Computed values

At the harmonic transition-state theory on RPBE//rev-vdW-DF2 level, the reaction acac* + O* → CH3C(O)CHC(CH2)O* + OH* on Rh(111) (acac: acetylacetonate) shows a log10 of the site-normalized forward rate constant in s⁻¹ at unit coverages, 200 °C of 2.6, a log10 of the site-normalized forward rate constant in s⁻¹ at unit coverages, 300 °C of 4.5, a log10 of the site-normalized forward rate constant in s⁻¹ at unit coverages, 400 °C of 5.9 and a log₁₀(k_−1/s⁻¹), reverse step, per site with θ = 1 for each reacting adsorbate, T = 300 °C of 4.0.
At the r2SCAN level, Si3Ge (P-4m2) containing 1.5×10²¹ Bi atoms/cm³ in place of 12.5% of the Ge atoms (ordered-alloy model without spin-orbit coupling, periodic arrangement of neutral dopant atoms, undoped bulk r2SCAN cell dimensions) (remark: the same calculation in HSE06 missed its lab check) shows an electron optical mass parallel to c for the rigid-band host at equal carrier concentration of 0.491 m_e and an in-plane (⊥ c) electron optical mass for the rigid-band host at equal carrier concentration of 0.447 m_e.